PBEsol on HSE06 geometries gives aluminum replacing silicon neighboring a native carbon interstitial in 4H-silicon carbide (4H polytype, charge 0, spin 1/2, on the quasi-cubic site of Si, about Cs symmetry, nucleus: C with 1 C at 1.28 Å, 2 Si at 1.80 to 1.98 Å and 1 Al at 2.17 Å, part of the defect and with the most spin, mean of 2 alike) a ¹³C Fermi contact term a of 78.2 MHz, a ¹³C anisotropic hyperfine parameter b (A∥ = a + 2b) of 24.7 MHz and an atomic spin population (Voronoi partitioning) of 0.260 electrons.